When Sc2CuS (Cmcm, No. 63) is calculated with r²SCAN+D3(BJ)-ATM, the formation energy is -1.27 eV/atom.

When a Mn substitutional on Ir (Mn_Ir) in La2IrPd (Fm-3m, No. 225) (site fraction 1/8) is calculated with DFT (r2SCAN), the density of states within about 0.4 eV of the Fermi level is 0.615 states/eV per atom, the spin polarisation near the Fermi level is -2.74 %, the net spin moment of the cell is 3.724 μB and the largest spin moment on one atom is 4.408 μB.